DFT results

According to DFT (PBEsol), hemusite (Cu₆SnMoS₈) (under +5.4% shear between [110] and [001]) has an electron effective mass of 0.14 m0.

At the PBEsol+D3(BJ) level, K₂LiGaF₆ in No. 225 shows an electron effective mass of 0.64 m0.

According to r²SCAN+D3(BJ)-ATM, C₄H₉NO₄Se in No. 7 (remark: doubtful) has an electron effective mass of 2.73 m0.

At the r²SCAN+D3(BJ) level, C₄Cl₃CoO₄Ge in No. 146 shows an electron effective mass of 2.62 m0.

According to DFT (PBEsol), ScIn₃C₃ in No. 194 has an electron effective mass of 0.09 m0.

According to hybrid DFT (HSE06), LaMnSbO6 in P312 (at 9 GPa) (remark: doubtful) has an electron effective mass of 1.83 m0.

At the DFT (PBEsol) level, GaNbO₄ in No. 13 shows an electron effective mass of 1.05 m0.

According to GLLB-SC, ZnSnAsP in I212121 (+3.6% uniaxial strain along [100], other dimensions held) has an electron effective mass of 0.04 m0.

At the rVV10 level, C₆H₁₄N₄O₆ in No. 14 ((100)-plane biaxial strain: +1.5%) (remark: doubtful) shows an electron effective mass of 7.06 m0.

At the HSEsol level, C₂Cl₂FNS in No. 19 shows an electron effective mass of 2.80 m0.

At the DFT (PBEsol) level, ordered Sr₀.₅Ca₀.₅Cu₂O₂ in No. 119 (under +6.75% shear between [100] and [001]) shows an electron effective mass of 0.26 m0.

At the DFT (r2SCAN) level, Cd₃Al₂S₅Se in No. 146 shows an electron effective mass of 0.25 m0.

According to rev-vdW-DF2, Al₂Se₅ in No. 12 (pressure: 3 GPa) has an electron effective mass of 0.22 m0.

At the rVV10 level, C₃H₆O in No. 14 (pressure: 1.5 GPa) (remark: doubtful) shows an electron effective mass of 3.08 m0.

At the rev-vdW-DF2 level, SnC₂N₂Se₂ in No. 2 shows an electron effective mass of 1.18 m0.

According to DFT (LDA), Al₆Se₅S in No. 156 ((0001)-plane biaxial strain: +3%) has an electron effective mass of 0.47 m0.

According to TASK, Cs3SO4H in P-43m (+1% uniaxial strain along [111]) has an electron effective mass of 0.62 m0.

At the TASK level, ordered Hg₀.₂₅Zn₀.₇₅Se₀.₇₅Te₀.₂₅ in No. 156 shows an electron effective mass of 0.12 m0.

According to hybrid DFT (HSE06), ordered Cd₀.₇₅Hg₀.₂₅Se in No. 160 has an electron effective mass of 0.07 m0.

According to HSEsol, KNaPH in P3m1 (+1.5% uniaxial strain along [11-20]) has an electron effective mass of 0.28 m0.

At the hybrid DFT (HSE06) level, Zn4SSe2Te in I-42m shows an electron effective mass of 0.14 m0.

At the DFT (r2SCAN) level, Al5Ga3N8 in C222 (-1.5% uniaxial strain along [100]) shows an electron effective mass of 0.34 m0.

According to DFT (PBEsol), Rb₃NbSe₃Te in No. 36 (Cm ordering, 40% unlike pairs) has an electron effective mass of 1.03 m0.

According to DFT (LDA), Tl₂PbF₂I₄ in No. 139 (remark: doubtful: the gap is so narrow that the bands may be inverted) has an electron effective mass of 0.32 m0.

At the DFT (r2SCAN) level, Ga3AlBN5 in R3m shows an electron effective mass of 0.26 m0.

According to r²SCAN+D3(BJ), C₃H₉ISn in No. 11 (remark: doubtful) has an electron effective mass of 0.84 m0.

According to rVV10, C₆H₁₆Ga₂Cl₄N₂ in No. 2 (at the lattice parameters of C₆H₁₆Al₂Cl₄N₂) has an electron effective mass of 1.85 m0.

According to DFT (PBEsol), pseudobrookite-type Al₂TiO₅ ((001)-plane biaxial strain: -1.2%) has an electron effective mass of 2.30 m0.

At the DFT (r2SCAN) level, RbScTe₂ in No. 194 shows an electron effective mass of 0.68 m0.

At the DFT (r2SCAN) level, a 2D form of ordered In₀.₅Ga₀.₅S₀.₅Se₀.₅ (+1.5% in-plane biaxial strain) shows an electron effective mass of 0.32 m0.

At the HSE06+D3 level, C₁₀H₆S₂ in No. 2 (pressure: 1.5 GPa) shows an electron effective mass of 1.27 m0.

According to DFT (PBEsol), ordered Mg₀.₄Cd₀.₂Zn₀.₄Se in No. 119 (under uniaxial strain of +3.6% in the [100] direction) has an electron effective mass of 0.12 m0.